GGA-PBEsol gives Pd2Pt2Co [I4mm] (in the CoPt2Ni2 lattice) (remark: without LO-TO splitting) a highest optical phonon frequency at Γ of 323 1/cm.

SOGGA11 predicts that Sn2GeSe3 [P3m1] (+1.6% biaxial strain in the (11-20) plane, other dimensions held) (remark: doubtful: differences from other cells or methods may come from unequal k-meshes, smearings or other settings; without LO-TO splitting) has a highest optical phonon frequency at Γ of 176 1/cm.

r²SCAN gives AlCa3O [Pm-3m] (+1% [110] uniaxial strain, lateral dimensions fixed) (remark: without LO-TO splitting) a highest optical phonon frequency at Γ of 288 1/cm.

r²SCAN predicts that Sc2MnO [R3m] (remark: without LO-TO splitting) has a highest optical phonon frequency at Γ of 383 1/cm.

r²SCAN gives Tl2H2I3Br [Fmm2] (remark: without LO-TO splitting) a highest optical phonon frequency at Γ of 1256 1/cm.

PET-OMAD-S (machine-learned potential) gives TaTi2CN2 [Imm2] (remark: without LO-TO splitting) a highest optical phonon frequency at Γ of 710 1/cm.

r²SCAN+D3(BJ) predicts that SnTiZrS6 [P3m1] (uniaxially strained by -2% along [11-20]) (remark: without LO-TO splitting) has a highest optical phonon frequency at Γ of 381 1/cm.

r²SCAN+D3(BJ) gives Zr2TaSe4Te2 [C2/m] (remark: without LO-TO splitting) a highest optical phonon frequency at Γ of 250 1/cm.